DFT results

Nb7C2N5 (Immm, No. 71), biaxial ε∥ = +1%, (010) plane by SCAN+rVV10 -> N(E) within ~0.4 eV of EF 0.411 states/eV per atom
Sc5Ge3 (P6_3/mcm, No. 193) by r2SCAN+SOC (remark: doubtful: the average over energy may be far from the value at the Fermi level itself, and can even change the other way) -> N(E) within ~0.4 eV of EF 0.577 states/eV per atom
CrZn (Pm-3m) by DFT (r2SCAN) -> N(E) within ~0.4 eV of EF 0.560 states/eV per atom, largest on-site spin moment 3.739 Bohr magnetons
TaSn3S8 (P-3m1, No. 164) by MS2 -> N(E) within ~0.4 eV of EF 0.166 states/eV per atom
Ru3Pd3Al5Sn (Cmm2), +1% biaxial strain in the (001) plane by TASK -> N(E) within ~0.4 eV of EF 0.204 states/eV per atom
InGa5BSb7 (R3m) by DFT (LDA) -> N(E) within ~0.4 eV of EF 0.058 states/eV per atom
Zr4TiTaN6 (Amm2), +2% biaxial strain in the (100) plane by SOGGA11 -> N(E) within ~0.4 eV of EF 0.332 states/eV per atom
HfZrTi4Mo2C6 (Pm, No. 6) by hybrid DFT (HSE06) -> N(E) within ~0.4 eV of EF 0.266 states/eV per atom, spin polarization near the Fermi level -10.76 %, largest on-site spin moment 0.561 Bohr magnetons
TaV2Ti2Si10 (I4/mmm) by DFT-PBEsol -> N(E) within ~0.4 eV of EF 0.516 states/eV per atom
C8H6N2O2Te4 (P-1), at 4 GPa by DFT (LDA) -> N(E) within ~0.4 eV of EF 0.056 states/eV per atom
Nb4MoGa (P4/mcc, No. 124) by hybrid DFT (HSE06) -> N(E) within ~0.4 eV of EF 0.751 states/eV per atom
C2HgN2Te2 (Cmce, No. 64) by DFT (LDA) -> N(E) within ~0.4 eV of EF 0.355 states/eV per atom